Task: estimate the r²SCAN result for a (100) slab of Hf₄C₃N (#139).
Answer: γ_surf 1.77 J/m2

Q: What does HSEsol give for Cs16Ag8Sc7AlBr48 (Fm-3m)?
A: The magnetization M is 0.00 Bohr magnetons per atom.

Q: What does r2SCAN+rVV10 give for Bi₄Te₅S (#8)?
A: The bulk modulus K is 29 GPa.

Q: What does HSE give for Zn2SnGeP4 (I-4)?
A: The computed bandgap energy is 1.91 eV.